DFT results

At the r2SCAN+D3(BJ) level, a sheet of monoclinic HfTiV2Se8 [C2/m, monoclinic] (1-layer slab) shows an energy of formation of -1.01 eV/atom.
Experiment gives TiO2 (Pbca) a formation enthalpy of -941.8 kJ/mol, or -3.254 eV/atom (brookite, 298 K). According to BEEF-vdW, brookite TiO2 (remark: doubtful: it includes the strain energy of another functional's geometry) has an energy of formation of -3.07 eV/atom.
According to DFT-HSE06, rhombohedral InAl4AsSb4 [R3m, rhombohedral] has an energy of formation of -0.30 eV/atom.
At the DFT-PBEsol level, monoclinic Ge2Si [P2/m, monoclinic] shows an energy of formation of 0.02 eV/atom.
According to DFT-PBEsol, tetragonal BaCu2P2 [I4/mmm, tetragonal] has an energy of formation of -0.59 eV/atom.
According to rVV10, a sheet of monoclinic Hf2PtSe3Te3 [Cm, monoclinic] (1-layer slab) has an energy of formation of -0.65 eV/atom.
According to SG4, SrSn5Te6 [C2/m] (remark: doubtful: it includes the strain energy of another functional's geometry) has an energy of formation of -0.49 eV/atom.
According to r2SCAN+SOC, tetragonal HfPdZn4 [P4/mmm, tetragonal] (remark: doubtful: it includes the strain energy of another functional's geometry) has an energy of formation of -0.28 eV/atom.
According to DFT-PBEsol, monoclinic CoGe has an energy of formation of -0.30 eV/atom.
According to PET-MAD-S 1.6 (machine-learned potential), tetragonal Ca2AgGa3Ge4 [P-4m2, tetragonal] has an energy of formation of -0.28 eV/atom.
According to PET-MAD-S 1.6 (machine-learned potential), tetragonal ZrRhAl5 [P4/mmm, tetragonal] has an energy of formation of -0.69 eV/atom.
At the DFT-HSE06 level, tetragonal ZrTiSi [P4/nmm, tetragonal] (remark: doubtful: it includes the strain energy of another functional's geometry) shows an energy of formation of -0.84 eV/atom.
At the MS-B86bl level, tetragonal MoRh4Pt4 [I4/mmm, tetragonal] (remark: doubtful: it includes the strain energy of another functional's geometry) shows an energy of formation of -0.21 eV/atom.
At the r2SCAN+D3(BJ)-ATM level, Cd2Hg8Se3S5Te2 [C2] (remark: doubtful: it includes the strain energy of another functional's geometry) shows an energy of formation of -0.33 eV/atom.
According to DFT-HSE06, MgNb2Ir3 [P4/mmm] (remark: doubtful: it includes the strain energy of another functional's geometry) has an energy of formation of -0.60 eV/atom.
At the rVV10 level, a sheet of monoclinic ZrPt4S5Se5 [Cm, monoclinic] (1-layer slab) shows an energy of formation of -0.51 eV/atom.
At the TM level, antiperovskite Cr3NAs (remark: doubtful: it includes the strain energy of another functional's geometry) shows an energy of formation of -0.32 eV/atom.
According to PET-OMat-S (machine-learned potential), tetragonal Pt2Co3Ru3Al8 [I4/mmm, tetragonal] has an energy of formation of -0.74 eV/atom.
At the DFT (LDA) level, Hf2MoRu [P4/mmm] (remark: doubtful: it includes the strain energy of another functional's geometry) shows an energy of formation of -0.39 eV/atom.
At the vdW-DF-C09 level, tetragonal AuAg2S2 [I4/mmm, tetragonal] (remark: doubtful: it includes the strain energy of another functional's geometry) shows an energy of formation of -0.05 eV/atom.
According to DFT-HSE06, orthorhombic Ta2RuCo5 [Cmmm, orthorhombic] has an energy of formation of 0.15 eV/atom.
At the MACE-MPA-0 (machine-learned potential) level, tetragonal MnFeS2 [P-4m2, tetragonal] (remark: doubtful: it includes the strain energy of another functional's geometry) shows an energy of formation of -0.46 eV/atom.
At the DFT-r2SCAN level, hexagonal Mg3RhCu2In3 [P-62m, hexagonal] shows an energy of formation of -0.18 eV/atom.
At the DFT (LDA) level, tetragonal Mg5Zn4Al4 [I4/m, tetragonal] (remark: doubtful: it includes the strain energy of another functional's geometry) shows an energy of formation of -0.02 eV/atom.